Computed values

Task: estimate the r2SCAN meta-GGA result for Hf2CuAs in P21/m.
Answer: energy of formation -0.70 eV/atom

Task: estimate the r2SCAN meta-GGA result for Pd40 Rh1 Sn8 Y7 in I4/mmm.
Answer: energy of formation -0.64 eV/atom